DFT results

At the r2SCAN+rVV10 level, TaNi<sub>14</sub>Ga [No. 123] shows an electronic DOS in a window of about ±0.4 eV centered on the Fermi energy of 0.957 states/eV per atom, a near-E<sub>F</sub> spin polarization of -65.72 % and a highest spin moment of any atom of 0.976 μB.
According to HSEsol, ordered Ta<sub>0.5</sub>Nb<sub>0.5</sub>W<sub>0.5</sub>Mo<sub>1.5</sub> [No. 11] has an electronic DOS in a window of about ±0.4 eV centered on the Fermi energy of 0.419 states/eV per atom.
According to GGA-PBEsol, FeCo2PtNi4 [P4/mmm] has an electronic DOS in a window of about ±0.4 eV centered on the Fermi energy of 1.147 states/eV per atom, a near-E<sub>F</sub> spin polarization of -59.80 % and a highest spin moment of any atom of 2.805 μB.
According to GGA-PBEsol, a Sn-for-Al substitution in Zr<sub>3</sub>AlC<sub>2</sub> MAX phase (1 of 6 replaced) has an electronic DOS in a window of about ±0.4 eV centered on the Fermi energy of 0.291 states/eV per atom.
At the HSEsol level, La substituting for Ba (next to 3 Ba, 12 Mg and 1 Sr) in Ba3SrMg8 [P3m1] (1 in 9) shows an electronic DOS in a window of about ±0.4 eV centered on the Fermi energy of 0.683 states/eV per atom.
At the GGA-PBEsol level, Nb<sub>2</sub>Mo<sub>2</sub>C<sub>3</sub> [No. 12] shows an electronic DOS in a window of about ±0.4 eV centered on the Fermi energy of 0.414 states/eV per atom.
At the GGA-PBEsol level, W substituting for Ti in CrTi2Ge2 [P4/mbm] (1 in 12) shows an electronic DOS in a window of about ±0.4 eV centered on the Fermi energy of 0.666 states/eV per atom.
At the r2SCAN meta-GGA level, Sc2SbBi [Pbcm] shows an electronic DOS in a window of about ±0.4 eV centered on the Fermi energy of 0.242 states/eV per atom.